{"formula": "CdZnSn₂O₆", "sg": "R3", "xc": "r2SCAN", "density [g/cm³]": 6.99, "energy above competing phases [meV/atom]": 38, "cohesive energy [eV/atom]": 4.28}
{"formula": "In2IrO6", "sg": "P42/mnm", "xc": "r2SCAN", "bulk modulus [GPa]": 187}